Calculations on the (100) surface of Fe3NiN (space group Pm-3m) with RPBE yield an adsorption energy of O by RPBE of -0.782 eV.
In experiments on CuGaSe2 (I-42d), the formation enthalpy is -316.6 kJ/mol. Calculations on chalcopyrite CuGaSe2 (space group I-42d) with HSE yield an energy of formation of -0.64 eV per atom.
Calculations on the Al_Si defect in monoclinic Cu2SiS3 with the study of a defect in DD-RSH-CAM (with r2SCAN's lattice and size correction) yield a defect's acceptor level by DD-RSH-CAM, above the valence-band top of 0.93 eV and a defect's deepest level by DD-RSH-CAM, from the nearer band edge of 0.93 eV.
With r2SCAN+rVV10, we obtain for Li3Sc5Te8 (space group R-3m, no. 166) a bulk modulus of 49 GPa.